Simulation summary

Q: What does DFT-r2SCAN give for MnZnGa4O8 (F-43m) (+1% biaxial strain in the (111) plane) (remark: doubtful)?
A: The orientationally averaged effective hole mass (harmonic average) is 2.159 mₑ.

Q: What does PET-OMAD-S (machine-learned potential) give for Al5BNP3As2 (Pm)?
A: The formation energy from the elements is -0.40 eV atom⁻¹.

Q: What does rev-vdW-DF2 give for Lu3ScGe4 (Cm)?
A: The DOS within ~0.2 eV of EF is 0.458 states/eV per atom.

Q: What does Hartree-Fock give for ZnTe (zinc telluride) (P4₂/mnm) (+1.5% shear deformation between [110] and [001])?
A: The computed Eg^dir is 8.273 eV.
When unstrained ZnTe (zinc blende, F-43m) is measured, the band gap is 2.25 eV.

Task: estimate the DFT-r2SCAN result for WNi₄Al (F4̄3m) (remark: doubtful).
Answer: atomic volume 11.8 A^3/atom

Task: estimate the DFT-PBEsol result for Zn6GaAl (Cmmm) (Cmmm order).
Answer: atomic volume 14.9 A^3/atom

Task: estimate the DFT-PBEsol result for Cr₂Fe (Fmmm).
Answer: formation energy from the elements 0.05 eV atom⁻¹

Q: What does DFT-PBEsol give for V₂Se₃ (P3̄1c) (remark: doubtful: it relaxed to a cell whose proportions differ from the given one's by over 8%)?
A: The DOS within ~0.4 eV of EF is 0.795 states/eV per atom, the near-EF spin polarization is 11.58 % and the maximum site-projected spin moment is 1.607 Bohr magnetons.

Q: What does DFT-PBEsol give for Ba2PbTiO6 (Fm-3m) (+1% biaxial strain in the (001) plane)?
A: The lowest zone-centre optic mode frequency (negative when imaginary) is -46.87 cm⁻¹, the orientationally averaged electronic relative permittivity εr,∞ is 6.168 and the orientationally averaged refractive index in the long-wavelength limit is 2.484.

Task: estimate the DFT-r2SCAN result for NbAl6 (C2/m) (-1.6% uniaxial strain along [001]).
Answer: computed E_gap 0.00 eV

Q: What does PET-MAD-S 1.6 (machine-learned potential) give for CaAs (P6₃/mmc) (initial structure: NiAs type)?
A: The formation energy from the elements is -0.95 eV atom⁻¹.

Q: What does SCAN give for MgPbS₂ (Pmc2₁)?
A: The electron effective mass m* is 0.65 mₑ.